HSE gives Ca substituting for Ba in BaSe2S [P-421m] (1 in 8) (remark: doubtful: it includes the strain energy of another functional's geometry) a substitutional energy of 0.95 eV.

r²SCAN+D3(BJ) predicts that silver substituting for antimony in tetradymite-type Sb$_{2}$SeTe$_{2}$ [R-3m, #166] (1 of 14 replaced) (remark: doubtful) has a substitutional energy of 0.80 eV.

GGA-PBEsol predicts that tungsten substituting for hafnium (14-fold site) in Hf$_{6}$BGe$_{2}$ [P31m, #157] (1 of 18 replaced) has a substitutional energy of 0.31 eV.

GGA-PBEsol predicts that arsenic substituting for tin (next to 6 Nb and 6 Sn) in Nb$_{3}$TiC$_{2}$Sn$_{2}$ [P3m1, #156] (1 of 8 replaced) has a substitutional energy of -0.22 eV.

DFT-LDA gives selenium substituting for chlorine (site 1 of 2) in Na$_{2}$CdSnCl$_{6}$ [R3, #146] (1 of 24 replaced) (remark: doubtful: it includes the strain energy of another functional's geometry) a substitutional energy of 2.98 eV.

MACE-MPA-0 (machine-learned potential) predicts that tellurium substituting for bromine (site 1 of 2) in KSr$_{2}$InBr$_{6}$ [R3, #146] (1 of 18 replaced) has a substitutional energy of 2.30 eV.

vdW-DF2 gives aluminum substituting for gallium in HgGa$_{2}$Po$_{4}$ [I-42m, #121] (1 of 10 replaced) (remark: doubtful: it includes the strain energy of another functional's geometry) a substitutional energy of -0.48 eV.

GGA-PBEsol predicts that lead substituting for silicon in CrB-type zirconium monosilicide (1 of 12 replaced) has a substitutional energy of 2.63 eV.

DFT-LDA gives tantalum substituting for zirconium (12-fold site) in Zr$_{6}$SiSb$_{2}$ [P31m, #157] (1 of 18 replaced) (remark: doubtful: it includes the strain energy of another functional's geometry) a substitutional energy of 0.88 eV.

HSE predicts that silicon substituting for aluminum (site 1 of 2) in Ga$_{4}$Al$_{2}$N$_{3}$P$_{3}$ [P2, #3] (1 of 8 replaced) has a substitutional energy of 0.98 eV.

GGA-PBEsol predicts that tin substituting for gallium (site 3 of 4) in CdGa$_{5}$Al$_{5}$O$_{16}$ [Cm, #8] (1 of 5 replaced) has a substitutional energy of 2.58 eV.

r²SCAN predicts that Si substituting for P in Ag5PO4Se [P4/nmm] (1 in 4) has a substitutional energy of 0.39 eV.

GGA-PBEsol predicts that gold substituting for palladium (site 1 of 4) in Hf$_{2}$Pd$_{9}$Sn [P4/mmm, #123] (1 of 18 replaced) has a substitutional energy of 0.75 eV.

r²SCAN predicts that barium substituting for strontium (site 2 of 2) in Sr$_{3}$Ti$_{2}$RuO$_{9}$ [P-3m1, #164] (1 of 6 replaced) has a substitutional energy of 0.28 eV.

r²SCAN+D3(BJ) predicts that beryllium substituting for antimony (site 1 of 3) in hexagonal Sb$_{2}$Te [P-3m1, #164] (1 of 24 replaced) has a substitutional energy of 1.13 eV.

r²SCAN+rVV10 gives sulfur substituting for tellurium (site 2 of 3) in ordered CdSe$_{0.25}$Te$_{0.75}$ [Pc, #7] (1 of 12 replaced) a substitutional energy of -0.55 eV.

GGA-PBEsol predicts that N substituting for C in Zr3V3C [Fd-3m] (1 in 4) has a substitutional energy of -2.51 eV.

r²SCAN predicts that beryllium substituting for copper in chalcopyrite-type CuPN$_{2}$ (1 of 8 replaced) has a substitutional energy of 0.85 eV.

MS1 gives P substituting for N in Ti3ZnN [Cmcm] (1 in 6) (remark: doubtful: it includes the strain energy of another functional's geometry) a substitutional energy of 2.64 eV.

r²SCAN predicts that silicon substituting for palladium in B2 PdCu (1 of 16 replaced) has a substitutional energy of -0.53 eV.

r²SCAN gives copper substituting for silver in Co$_{4}$AgAl$_{5}$ [P4/mmm, #123] (1 of 4 replaced) (remark: doubtful) a substitutional energy of -0.64 eV.

r²SCAN gives sulfur substituting for selenium (site 2 of 4) in Hg$_{5}$Zn$_{2}$Se$_{7}$ [P1, #1] (1 of 14 replaced) a substitutional energy of -0.01 eV.

DFT-LDA gives Ga substituting for Pt in Fe3PtNi4 [I4/mmm] (1 in 4) (remark: doubtful: it includes the strain energy of another functional's geometry) a substitutional energy of -0.51 eV.

r²SCAN predicts that I substituting for Br (site 1 of 8) in RbBr4 [P1] (1 in 24) has a substitutional energy of 0.21 eV.